DFT results

When Pt4Cu3AgSb8 (No. 164) (using the Pt4Cu3AgBi8 cell parameters) is calculated with vdW-DF2, the density of states within about 0.4 eV of the Fermi level is 0.414 states/eV per atom.
Experiment gives FeP (Pnma) an ordered moment of 0.46 μB (for Fe, 4.2 K, Fe I site). When FeP (No. 139) is calculated with rMS-RPBEl, the density of states within about 0.4 eV of the Fermi level is 0.765 states/eV per atom and the largest spin moment on one atom is 2.285 μB.
We ran HISS on UPt4B (P6/mmm) (+1% biaxial strain in the (11-20) plane) (remark: doubtful: the cells may be in different spin or electronic states, so their differences needn't come from the stated change) and found that its density of states within about 0.4 eV of the Fermi level is 0.271 states/eV per atom, its spin polarisation near the Fermi level is 3.06 % and its largest spin moment on one atom is 2.041 μB.
We ran OFR2 on Ni5Cu4Ge2Sb (No. 156) and found that its density of states within about 0.4 eV of the Fermi level is 0.498 states/eV per atom.
When TaSn3S7Te (No. 156) is calculated with rev-vdW-DF2, the density of states within about 0.4 eV of the Fermi level is 0.398 states/eV per atom.
When Ag3AlS4 (No. 42) is calculated with DFT (PBEsol), the density of states within about 0.4 eV of the Fermi level is 0.597 states/eV per atom.
When IrCo2Ni2Si10 (No. 160) (under 3 GPa pressure) is calculated with DFT (PBEsol), the density of states within about 0.4 eV of the Fermi level is 0.237 states/eV per atom.
When Mg2CoCu3O6 (No. 6) (++− spin pattern) is calculated with r2SCAN meta-GGA, the density of states within about 0.4 eV of the Fermi level is 0.289 states/eV per atom, the spin polarisation near the Fermi level is -5.66 % and the largest spin moment on one atom is 2.465 μB.
We ran HSE06 hybrid DFT on In3S4 (No. 227) and found that its density of states within about 0.4 eV of the Fermi level is 0.296 states/eV per atom.
When Zr4ZnCdC (No. 2) is calculated with HSE06 hybrid DFT, the density of states within about 0.4 eV of the Fermi level is 0.531 states/eV per atom.
When MnNi5Ga6 (No. 71) ((001) in-plane biaxial strain of +2%) is calculated with SOGGA (remark: not the ground state), the density of states within about 0.4 eV of the Fermi level is 0.573 states/eV per atom, the spin polarisation near the Fermi level is -7.03 % and the largest spin moment on one atom is 2.170 μB.
We ran DFT-LDA on Ti6ZnSn (No. 123) and found that its density of states within about 0.4 eV of the Fermi level is 1.363 states/eV per atom.
When ordered Ta0.5Nb0.5VGe0.5Si0.5 (No. 6) is calculated with r2SCAN meta-GGA, the density of states within about 0.4 eV of the Fermi level is 0.523 states/eV per atom.
When ScFe6Ge4 (No. 166) (FM configuration) is calculated with SOGGA, the density of states within about 0.4 eV of the Fermi level is 1.000 states/eV per atom, the spin polarisation near the Fermi level is -38.68 % and the largest spin moment on one atom is 1.714 μB.
We ran r2SCAN meta-GGA on LuTi3N4 (P63/mmc) and found that its density of states within about 0.4 eV of the Fermi level is 0.362 states/eV per atom, its shear modulus (Hill average) is 180.3 GPa, its Young's modulus (Hill average) is 440.1 GPa, its elastic constant C11 is 496.1 GPa, its elastic constant C12 is 137.7 GPa and its elastic constant C13 is 146.9 GPa.
When HfTi2PdNi3P4 (No. 6) ((001) in-plane biaxial strain of -2%) is calculated with SCAN, the density of states within about 0.4 eV of the Fermi level is 0.323 states/eV per atom.
We ran TPSS on TaNiGe (No. 62) and found that its density of states within about 0.4 eV of the Fermi level is 0.552 states/eV per atom.
We ran DFT-LDA on Si5Se7 (No. 12) (remark: doubtful: the average over energy may be far from the value at the Fermi level itself, and can even change the other way) and found that its density of states within about 0.4 eV of the Fermi level is 0.293 states/eV per atom.
When NbW3S5Te3 (P3m1) (+1.5% biaxial strain in the (0001) plane) is calculated with DFT-LDA, the density of states within about 0.4 eV of the Fermi level is 0.266 states/eV per atom.
We ran DFT (PBEsol) on Rh4Ni3PtGe4 (No. 215) (under 3 GPa pressure) and found that its density of states within about 0.4 eV of the Fermi level is 0.449 states/eV per atom.
We ran mBEEF on MoNbS4 (No. 59) (using the MoReS4 cell parameters) and found that its density of states within about 0.4 eV of the Fermi level is 0.487 states/eV per atom.
When MgHfRh4Zn2 (No. 123) (P4/mmm ordering, 33% unlike pairs) is calculated with DFT (PBEsol), the density of states within about 0.4 eV of the Fermi level is 0.361 states/eV per atom and the energy relative to the P4/mmm order with 100% unlike pairs is 3.209 meV/atom.
When La2Y4Au4ZnAgIn6 (No. 44) is calculated with BEEF-vdW, the density of states within about 0.4 eV of the Fermi level is 0.520 states/eV per atom.
When Zr2TiTaS8 (No. 164) is calculated with rev-vdW-DF2, the density of states within about 0.4 eV of the Fermi level is 0.309 states/eV per atom.
We ran r2SCAN meta-GGA on Co6Sn5Al (Cmmm) (no spin) and found that its density of states within about 0.4 eV of the Fermi level is 0.903 states/eV per atom and its energy relative to the ferromagnetic start is 218.8 meV per Co atom.
When La3O8 (No. 189) is calculated with LDA+U, the density of states within about 0.4 eV of the Fermi level is 1.282 states/eV per atom, the elastic constant C11 is 103.4 GPa, the elastic constant C12 is 113.3 GPa, the elastic constant C13 is 2.16 GPa, the elastic constant C33 is 214.0 GPa and the elastic constant C44 is 1.22 GPa.
When Sn4Cd2STe5 (P3m1) is calculated with r2SCAN meta-GGA, the density of states within about 0.4 eV of the Fermi level is 0.137 states/eV per atom.
When NbCu3Al8 (No. 21) (under 12 GPa pressure) is calculated with DFT (PBEsol), the density of states within about 0.4 eV of the Fermi level is 0.328 states/eV per atom.
When ordered Ba0.5Ca0.5Cu4P2 (No. 12) ((100) in-plane biaxial strain of -0.75%) is calculated with HSE06 hybrid DFT, the density of states within about 0.4 eV of the Fermi level is 0.263 states/eV per atom.
When W3SnSe8 (No. 187) is calculated with r²SCAN+D3(BJ), the density of states within about 0.4 eV of the Fermi level is 0.170 states/eV per atom.
We ran MGGAC on Sc6IrTeSe (No. 190) and found that its density of states within about 0.4 eV of the Fermi level is 0.908 states/eV per atom.
When ReSnTeS2Se (Cm) is calculated with r²SCAN+D3(BJ)+SOC, the density of states within about 0.4 eV of the Fermi level is 0.382 states/eV per atom.